Simulation summary

Q: What does HISS give for FeAlGe (space group P4/nmm)?
A: The density of states within about 0.2 eV of the Fermi level is 0.294 states/eV per atom.

Task: estimate the AM05 result for L12 Cu3Zn.
Answer: density of states within about 0.2 eV of the Fermi level 0.285 states/eV per atom and mean Fermi velocity 10.75 10⁵ m/s

Task: estimate the r2SCAN+D3(BJ)-ATM+SOC result for the Sr3ZnIn(001) surface (space group Cmcm) (8.5 Å film).
Answer: density of states within about 0.2 eV of the Fermi level 0.760 states/eV per atom

Q: What does HISS give for a (100)-oriented slab of BaSr8Ca4 (about 7 Å thick (on the ordered crystal's own axes), with Eu for the outermost Ca)?
A: The density of states within about 0.2 eV of the Fermi level is 0.811 states/eV per atom, the spin polarisation near the Fermi level is 6.52 % and the largest spin moment on one atom is 7.197 μB.

Q: What does r2SCAN meta-GGA give for the Ba2PtPdGa6(11-20) surface (space group R-3m) (6.5 Å film)?
A: The density of states within about 0.2 eV of the Fermi level is 0.527 states/eV per atom.

Q: What does HISS+SOC give for the Ta4NbC4(001) surface (space group I4/m) (4.4 Å film)?
A: The density of states within about 0.2 eV of the Fermi level is 0.408 states/eV per atom.

Task: estimate the HISS result for the Sc2CoAl4Ge2(100) surface (space group I4/mmm) (4.0 Å film).
Answer: density of states within about 0.2 eV of the Fermi level 0.558 states/eV per atom

Q: What does SOGGA give for CoNi2Al4 (space group C2/m)?
A: The density of states within about 0.2 eV of the Fermi level is 0.364 states/eV per atom.

Task: estimate the DFT-LDA result for the AuCu(110) surface (space group Pm-3m) (8.6 Å film) (remark: doubtful).
Answer: density of states within about 0.2 eV of the Fermi level 0.282 states/eV per atom

Q: What does r2SCAN+SOC give for the AuGa(11-20) surface (space group P6_3/mmc) (3.8 Å film)?
A: The density of states within about 0.2 eV of the Fermi level is 0.396 states/eV per atom.

Task: estimate the rVV10 result for a freestanding sheet of TaMoS3Se (space group Pmc2_1) (1 layer).
Answer: density of states within about 0.2 eV of the Fermi level 0.459 states/eV per atom

Q: What does GGA-PBEsol give for the LaNiGe3(100) surface (space group I4mm) (8.7 Å film) (remark: doubtful)?
A: The density of states within about 0.2 eV of the Fermi level is 0.295 states/eV per atom.